crystal & space group & system & method & lattice constant a [angstrom] & b-axis length [angstrom] & unit cell dimension c [angstrom] & density [g cm⁻³] & average nearest-neighbor distance [angstrom] & shortest N nearest-neighbour distance [angstrom] \\
\hline
Ta5WN3 & Cm & -2% biaxial strain in the (100) plane & r2SCAN & 5.352 & 8.926 & 4.838 & 16.25 & 2.108 & 2.087 \\